{"formula": "NH2/NH-terminated β-Si3N4(0001) (6.0 NH2/nm², 6.0 NH/nm²)", "case": "etch step (*N)2(*NH)SiBr + HCl(g) → (*N)2(*NH)SiCl + HBr(g) (HCl replacing Br), 1.50 nm² cell", "xc": "r2SCAN+rVV10", "change in zero-point energy from isolated reactants to isolated products [eV]": 0.00}
{"formula": "otherwise clean GaN(10-10) surface", "case": "reaction H2O(g) + H* → OH* + H2(g) (exchange with a surface group; the molecule's H atom bonds to the surface group's H atom, and the rest of the molecule stays on the surface) at a surface Ga atom, 1.32 nm² cell", "xc": "r2SCAN+rVV10", "zero-point correction to ΔE_rxn, from the separated reactants to the separated products [eV]": -0.13}
{"formula": "Si(110), with one H on each top Si atom", "case": "etch step Cl2(g) → Cl (held as an anion, near the surface but with no covalent bond to it) + Cl (on the site's neighbour Si), with the surface's Si-Si parted, and Si-H formed (the first reaction of Cl2 near the Si-Si chain bond of (*Si)(*SiH)2SiH), 1.25 nm² cell", "xc": "r2SCAN+rVV10", "remark": "the path was followed in a higher electronic state", "zero-point energy difference, product minus isolated reactants [eV]": -0.03}
{"formula": "amorphous MgSiO3", "case": "reaction Si-O + HBr → Si-Br + H-O of one molecule with one Si-O bond, at one 1.61 Å bond picked as typical, with the attacked Si bonded to 4 O, and the leaving O to 1 Si and 2 Mg at angles of 112° and 125° to the bond", "xc": "r2SCAN+rVV10", "remark": "a learned potential made the glass; other bonds change too; the molecule splits at another bond first; counted from a lower form of the glass", "ZPE correction to the reaction energy (from the gas-phase molecule and pristine glass) [eV]": 0.15}
{"formula": "surface-fluorinated β-Ga2O3(010), 11.6 F nm⁻²", "case": "ligand transfer F* + SiH2Cl2 → Cl* + SiH2FCl, which hands Cl to a top Ga atom (originally bonded to 3 F and 2 O), 1.37 nm² cell", "xc": "r2SCAN+rVV10", "remark": "the ligand ends on another atom; the surface is metastable, as it has a lower form", "change in zero-point energy from the separated reactants to the separated products [eV]": 0.01}
{"formula": "F-terminated Si0.5Ge0.5(100)-(2×1) surface with one F per dimer atom", "case": "etch step F(g) → F (on its neighbour Si), with the surface's Si-Si parted (the first reaction of F• near the Ge-Si back bond of (*Ge)(*Si)(*SiF)GeF), near the site: one Si atom starts bonded to Si at 2.34, Si at 2.37, Si at 2.37, Ge at 2.40 Å, 1.22 nm² cell", "xc": "r2SCAN+rVV10", "remark": "one random arrangement of the alloy", "difference in zero-point vibrational energy between the product and the separated reactants [eV]": 0.05}
{"formula": "bare InN(10-10) surface", "case": "reaction Si2H6(g) → SiH3* + SiH3* (dissociative adsorption; SiH3 goes to the N atom and SiH3 to the In atom) at two bonded surface atoms (bare In and bare N), 1.61 nm² cell", "xc": "r2SCAN+rVV10", "zero-point vibrational contribution to the energy of reaction, with the separated reactants as the zero of energy and the product as the final state [eV]": 0.05}
{"formula": "RuAl(110) with 6.0 Cl per nm² on its terrace", "case": "etch step *RuCl + *Cl → RuCl2(g) (the Ru is an adatom, and takes Cl from the terrace), 1.00 nm² cell", "xc": "r2SCAN+rVV10", "remark": "its electronic state is in doubt; r2SCAN+rVV10's magnetism here may be an artefact; the open-shell product is less sure", "ZPE correction to the reaction energy with products fully separated [eV]": -0.04}
{"formula": "α-cristobalite SiO2(101) with single silanols (one OH per surface Si) at 4.9 per nm²", "case": "reaction O-Ni(iPr-amd)* + H2 → O-NiH* + HiPr-amd (co-reactant's ligand exchange; following O-H* + Ni(iPr-amd)2 → O-Ni(iPr-amd)* + HiPr-amd; the grafted Ni is bonded to one O and one OH of the surface; iPr-amd = N,N'-diisopropylacetamidinato), 1.63 nm² cell", "xc": "r2SCAN+rVV10", "remark": "the reference surface isn't in its lowest form; the reference surface relaxed to a lower form", "zero-point correction to ΔE_rxn, from the separated reactants to the separated products [eV]": 0.22}
{"formula": "amorphous La2Si2O7", "case": "reaction La-O + CH3OH → La-OCH3 + H-O of one molecule with one La-O bond, at one 2.51 Å bond picked as typical, with the attacked La bonded to 7 O, and the leaving O to 1 Si and 2 La at angles of 97° and 136° to the bond", "xc": "r2SCAN+rVV10", "remark": "a learned potential made the glass; other bonds change too; the molecule falls apart with no barrier", "ZPE correction to the reaction energy (from the gas-phase molecule and pristine glass) [eV]": 0.09}
{"formula": "clean MgO(100) slab", "case": "ligand transfer O* + SOBr2 → O-SOBr* + Br*, which hands Br to a top Mg atom (originally bonded to 5 O), 1.41 nm² cell", "xc": "r2SCAN+rVV10", "remark": "the ligand ends on another atom", "difference in zero-point vibrational energy between the product and the separated reactants [eV]": 0.04}
{"formula": "a-Si:H with C_H = 10 at.% (simulation cell: H12Si108)", "case": "reaction Si-Si + H2S → Si-SH + H-Si of one molecule with one Si-Si bond, at one 2.29 Å bond picked as typical, with the attacked Si bonded to 1 H and 3 Si, and the leaving Si to 4 Si at angles of 103°, 113° and 123° to the bond", "xc": "r2SCAN+rVV10", "remark": "a learned potential made the glass; other bonds change too; some cells of the glass have a lower form; the attacked bond doesn't fully break", "ZPE correction to the reaction energy (from the gas-phase molecule and pristine glass) [eV]": 0.03}
{"formula": "otherwise clean Ge(001)-(2×1) surface", "case": "reaction SnH2* → Sn* + H2(g) (elimination from an adsorbed fragment; the group's H leaves with one of its own H atoms) bridging neighbouring atoms of two dimers in one row (Ge and Ge), 2.56 nm² cell", "xc": "r2SCAN+rVV10", "remark": "a state with two lone dangling bonds may have a lower, spin-polarized form; the surface rearranged as it relaxed", "change in the reaction energy on including ZPE, with the products fully separated [eV]": -0.08}
{"formula": "bare GaAs(001)-c(4×4) (β structure)", "case": "reaction Sb(CH3)3(g) → Sb(CH3)2* + CH3* (dissociative adsorption) at the two atoms of one dimer (bare As and bare As), the dimer is the middle one of its block, 1.28 nm² cell", "xc": "r2SCAN+rVV10", "remark": "one fragment hasn't reached its own site; other bonds change too", "zero-point vibrational contribution to the energy of reaction, with the separated reactants as the zero of energy and the product as the final state [eV]": 0.05}
{"formula": "hydroxylated anatase TiO2(001) with 4.7×10¹⁴ cm⁻² terminal OH groups", "case": "reaction O-Ti(NMe2)3* + O → O-Ti(NMe2)2(NMeCH2)* + OH (hydrogen abstraction by a radical; following O-H* + Ti(NMe2)4 → O-Ti(NMe2)3* + HNMe2; the grafted Ti is bonded to one O of the surface), 1.28 nm² cell", "xc": "r2SCAN+rVV10", "remark": "its electronic state is in doubt; the starting surface has a lower form", "zero-point correction to ΔE_rxn, from the separated reactants to the separated products [eV]": -0.05}
{"formula": "fluorinated wurtzite ZnO(0001) at a bridging F density of 5.6 per square nanometre", "case": "etch step *ZnF2 + *O + HF(g) + HF(g) → *ZnF2-F + *O-H + HF(g), where F is shared with Zn and Zn (HF splitting its H-F bond over ZnF2 and O, with a second HF as the proton's relay), 1.08 nm² cell", "xc": "r2SCAN+rVV10", "remark": "other bonds change too; the polar slab has an unscreened field; the product isn't quite the equation's", "change in zero-point energy from isolated reactants to isolated products [eV]": 0.11}
{"formula": "(110) ZnF2 surface", "case": "ligand transfer F* + AlCl(CH3)2 → CH3* + AlFCl(CH3), which hands CH3 to a top Zn atom (originally bonded to 5 F; already with 1 CH3 in place of as many F), 1.65 nm² cell", "xc": "r2SCAN+rVV10", "remark": "other bonds change too; the ligand ends on another atom", "change in zero-point energy from the separated reactants to the separated products [eV]": 0.03}
{"formula": "OSG network (SiCOH) of composition Si30C10O55H30 with a third as many CH3 groups as silicon atoms", "case": "reaction Si-O + HBr → Si-Br + H-O of one molecule with one Si-O bond, at one 1.63 Å bond picked as typical, with the attacked Si bonded to 3 O and 1 C, and the leaving O to 2 Si at an angle of 144° to the bond", "xc": "r2SCAN+rVV10", "remark": "the glass is a bond-switching model; the attacked bond doesn't fully break", "ZPE correction to the reaction energy (from the gas-phase molecule and pristine glass) [eV]": 0.15}
{"formula": "amorphous Si52N56H16 (a model of Si-rich SiN:H at 13 at.% H concentration)", "case": "reaction Si-N + HBr → Si-Br + H-N of one molecule with one Si-N bond, at one 1.73 Å bond picked as typical, with the attacked Si bonded to 1 H and 3 N, and the leaving N to 1 H and 2 Si at angles of 107° and 149° to the bond", "xc": "r2SCAN+rVV10", "remark": "the glass is a bond-switching model; the molecule falls apart with no barrier; the attacked bond doesn't fully break", "ZPE correction to the reaction energy (from the gas-phase molecule and pristine glass) [eV]": 0.19}
{"formula": "MgF2(110)", "case": "ligand transfer F* + SiCl(CH3)3 → Cl* + SiF(CH3)3, which hands Cl to a top Mg atom (originally bonded to 5 F), 1.58 nm² cell", "xc": "r2SCAN+rVV10", "remark": "the ligand ends on another atom", "change in zero-point energy from the separated reactants to the separated products [eV]": 0.01}
{"formula": "Ta(110) with 0.8 Cl per nm² on its terrace", "case": "etch step *TaCl2 + *Cl → TaCl3(g) (the Ta is an adatom, and takes Cl from the terrace), 1.23 nm² cell", "xc": "r2SCAN+rVV10", "ZPE correction to the reaction energy with products fully separated [eV]": -0.04}
{"formula": "otherwise clean AlN(11-20) surface", "case": "reaction Cl* + H* → HCl(g) (recombinative desorption) at two bonded surface atoms (Al-Cl and N-H), 1.07 nm² cell", "xc": "r2SCAN+rVV10", "zero-point correction to ΔE_rxn to the separated products [eV]": -0.14}
{"formula": "bare InP(110)", "case": "etch step *PH2 + *PH → *P + PH3(g) (PH3 forming from PH2 and a neighbouring PH; once the site has reacted with 3 HCl), 1.47 nm² cell", "xc": "r2SCAN+rVV10", "remark": "the initial surface may have a lower form; the reference surface relaxed to a lower form", "ZPE correction to the reaction energy with products fully separated [eV]": -0.06}
{"formula": "hydroxylated m-ZrO2(-111) with 4.5 bridging OH groups per nm²", "case": "reaction O-H* + TaCl5 → O-TaCl4* + HCl (first ligand exchange), 1.33 nm² cell", "xc": "r2SCAN+rVV10", "zero-point correction to ΔE_rxn, from the separated reactants to the separated products [eV]": -0.13}
{"formula": "a-As2Se3", "case": "reaction Se-Se + HF → Se-F + H-Se of one molecule with one Se-Se bond, at one 2.35 Å bond picked for a low transition state, for a low product and as typical, with the attacked Se bonded to 1 Se and 1 As, and the leaving Se to 1 Se and 1 As at an angle of 101° to the bond", "xc": "r2SCAN+rVV10", "remark": "a learned potential made the glass; other bonds change too; the attacked bond doesn't fully break", "ZPE correction to the reaction energy (from the gas-phase molecule and pristine glass) [eV]": -0.02}
{"formula": "hydroxylated bixbyite Y2O3(111) bearing 3.1 bridging OH groups per nm²", "case": "reaction OH* + MeOH → OMe* + H2O (surface group's replacement), 1.94 nm² cell", "xc": "r2SCAN+rVV10", "remark": "the product isn't quite the equation's", "zero-point vibrational energy (ZPVE) correction to the energy of reaction, from separated reactants to separated products [eV]": -0.08}